Crystal  System  Functional  Remark  Result
a-InGaZnO (In:Ga:Zn = 3:1:2)  Zn atom (bonded to 4 O; 3.82 Å from the defect) at an O vacancy (charge +2; the missing O was bonded to 3 In and 1 Zn; nearest metals Zn at 1.9 Å, In at 2.3 Å, In at 2.4 Å, In at 2.6 Å and In at 3.4 Å)  LAK on r2SCAN geometries  such values missed their lab check; a learned potential made the glass; includes a lasting rearrangement of the glass  quadrupole coupling C_Q of ⁶⁷Zn 35.5 MHz
freestanding HfO2 thin film with (111) surfaces and 5 cation layers derived from the cubic P-43m structure  4 H2O adsorbed on each surface per 44 Å² cell  r2SCAN on r2SCAN+rVV10 geometries  not checked against measurements; the film left that phase as it relaxed, and what it became depends on the search; some molecules are loosely bound and turn easily; sensitive to the arrangement of H  magnitude of the difference between its faces' vacuum levels 0.58 eV
CH3C(C)CH3* decomposition to CH3C(C)CH2* + H* over Mo/N-terminated β-Mo2N(001)  -  optB88-vdW//rev-vdW-DF2  not checked against measurements  reaction energy (each species adsorbed separately) -0.02 eV
BPSG oxide with atomic ratios B/Si = 3/14 and P/Si = 2/14 (simulation cell Si28B6P4O75)  reaction Si-O + H2O → Si-OH + H-O of one molecule with one Si-O bond, at one 1.65 Å bond picked for a low product, with the attacked Si bonded to 4 O, and the leaving O to 1 P and 1 Si at an angle of 137° to the bond, in the product  r2SCAN+rVV10  the glass is a bond-switching model  distance from the attacked Si to the leaving O 3.64 Å; distance from the attacked Si to the molecule's O 1.61 Å; distance from the molecule's O to the transferred H 3.02 Å; distance from the leaving O to the transferred H 1.00 Å